compound & space group & functional & remark & result \\
\hline
tetragonal Pt$_7$Co & No. 139 & EAM (force field) & - & Hill shear modulus 72.89 GPa; aggregate Young's modulus Y (VRH) 201.5 GPa; elastic constant C$_{11}$ 359.1 GPa; elastic constant C$_{12}$ 253.1 GPa; elastic constant C$_{13}$ 250.7 GPa; elastic constant C$_{33}$ 344.1 GPa \\
orthorhombic ZnHgCd$_2$Se$_4$ & No. 38 & Stillinger-Weber (force field) & - & Hill shear modulus 27.92 GPa; aggregate Young's modulus Y (VRH) 72.01 GPa; isotropic Poisson ratio (VRH) 0.290; longitudinal sound speed in the polycrystalline material 3.862 km/s; polycrystalline shear wave velocity 2.102 km/s; Debye temperature from elastic constants 234.1 K \\
orthorhombic aluminum orthoniobate & No. 65 & MACE-MPA-0+D3(BJ) (machine-learned potential) & - & Hill shear modulus 101.9 GPa; aggregate Young's modulus Y (VRH) 263.3 GPa; isotropic Poisson ratio (VRH) 0.291; longitudinal sound speed in the polycrystalline material 8.454 km/s; polycrystalline shear wave velocity 4.588 km/s; Debye temperature from elastic constants 695.8 K \\
ZnCd3Te3S & Cm & PET-MAD-S 1.6 (machine-learned potential) & - & Hill shear modulus 16.45 GPa; aggregate Young's modulus Y (VRH) 43.91 GPa; isotropic Poisson ratio (VRH) 0.335; longitudinal sound speed in the polycrystalline material 3.462 km/s; polycrystalline shear wave velocity 1.727 km/s; Debye temperature from elastic constants 184.1 K \\
tetragonal Ru$_2$W$_2$V$_3$Ta$_5$ & No. 107 & PET-OMat-S (machine-learned potential) & - & Hill shear modulus 81.69 GPa; aggregate Young's modulus Y (VRH) 218.2 GPa; ω$_{max}$(Γ) of the simulation cell 274.6 1/cm; ΔE$_{mix}$ vs. P4/mmm Ta$_4$WRu and P4/mmm V$_4$WRu 39.48 meV atom⁻¹; isotropic Poisson ratio (VRH) 0.335; longitudinal sound speed in the polycrystalline material 4.829 km/s \\
monoclinic BaGeS$_2$ & No. 6 & PET-OMAD-S (machine-learned potential) & - & Hill shear modulus 19.26 GPa; aggregate Young's modulus Y (VRH) 50.15 GPa; isotropic Poisson ratio (VRH) 0.302; longitudinal sound speed in the polycrystalline material 3.890 km/s; polycrystalline shear wave velocity 2.073 km/s; Debye temperature from elastic constants 234.6 K \\
trigonal Cd$_2$RbCsAs$_2$ & No. 164 & PET-OMat-S+D3(BJ) (machine-learned potential) & - & Hill shear modulus 17.11 GPa; aggregate Young's modulus Y (VRH) 42.08 GPa; elastic constant C$_{11}$ 68.69 GPa; elastic constant C$_{12}$ 24.27 GPa; elastic constant C$_{13}$ 8.75 GPa; elastic constant C$_{33}$ 33.22 GPa \\
cubic PdPtSr$_2$ & No. 225 & PET-OMAD-S (machine-learned potential) & - & Hill shear modulus 22.17 GPa; aggregate Young's modulus Y (VRH) 58.53 GPa; elastic constant C$_{11}$ 77.17 GPa; elastic constant C$_{12}$ 42.84 GPa; elastic constant C$_{44}$ 26.31 GPa; isotropic Poisson ratio (VRH) 0.320 \\
t-lanthanum orthovanadate & - & PET-OMAD-S (machine-learned potential) & - & Hill shear modulus 30.04 GPa; aggregate Young's modulus Y (VRH) 77.26 GPa; elastic constant C$_{11}$ 104.0 GPa; elastic constant C$_{12}$ 4.02 GPa; elastic constant C$_{13}$ 44.27 GPa; elastic constant C$_{33}$ 207.9 GPa \\
tetragonal MoHfN & No. 129 & PET-MAD-S 1.6 (machine-learned potential) & - & Hill shear modulus 154.9 GPa; aggregate Young's modulus Y (VRH) 381.1 GPa; elastic constant C$_{11}$ 432.2 GPa; elastic constant C$_{12}$ 155.2 GPa; elastic constant C$_{13}$ 134.0 GPa; elastic constant C$_{33}$ 411.2 GPa \\
rhombohedral V$_2$AgCuO$_6$ & No. 146 & PBE0 & doubtful: it relaxed to a cell whose proportions differ from the given one's by over 8% & Hill shear modulus 23.03 GPa; aggregate Young's modulus Y (VRH) 60.04 GPa; ω$_{max}$(Γ) of the simulation cell 849.7 1/cm; ΔE$_{mix}$ vs. R$\bar{3}$ CuVO$_3$ and R$\bar{3}$ AgVO$_3$ 16.21 meV atom⁻¹; isotropic Poisson ratio (VRH) 0.304 \\
monoclinic Mo$_5$NbTi$_2$ & No. 12 & MACE-MPA-0 (machine-learned potential) & - & Hill shear modulus 72.72 GPa; aggregate Young's modulus Y (VRH) 197.0 GPa; isotropic Poisson ratio (VRH) 0.354; longitudinal sound speed in the polycrystalline material 6.124 km/s; polycrystalline shear wave velocity 2.907 km/s; Debye temperature from elastic constants 385.4 K \\
geikielite (MgTiO3) & R-3 & PET-OMAD-S (machine-learned potential) & - & Hill shear modulus 87.72 GPa; aggregate Young's modulus Y (VRH) 224.2 GPa; elastic constant C$_{11}$ 321.2 GPa; elastic constant C$_{12}$ 140.0 GPa; elastic constant C$_{13}$ 90.21 GPa; elastic constant C$_{33}$ 253.4 GPa \\
rhombohedral Ge$_2$Sb$_2$Se$_5$ & No. 160 & r²SCAN+rVV10 & - & Hill shear modulus 17.54 GPa; aggregate Young's modulus Y (VRH) 45.05 GPa; elastic constant C$_{11}$ 78.84 GPa; elastic constant C$_{12}$ 31.38 GPa; elastic constant C$_{13}$ 19.62 GPa; elastic constant C$_{33}$ 38.95 GPa \\
tetragonal BeCN$_2$ & No. 119 & PBEsol & - & Hill shear modulus 35.72 GPa; aggregate Young's modulus Y (VRH) 97.73 GPa; elastic constant C$_{11}$ 210.1 GPa; elastic constant C$_{12}$ 9.01 GPa; elastic constant C$_{13}$ 85.45 GPa \\
tetragonal CaSr$_5$Ge$_2$O$_2$ & No. 139 & MACE-MPA-0 (machine-learned potential) & - & Hill shear modulus 39.13 GPa; aggregate Young's modulus Y (VRH) 93.36 GPa; ω$_{max}$(Γ) of the simulation cell 325.9 1/cm; isotropic Poisson ratio (VRH) 0.193; longitudinal sound speed in the polycrystalline material 4.860 km/s; polycrystalline shear wave velocity 2.998 km/s \\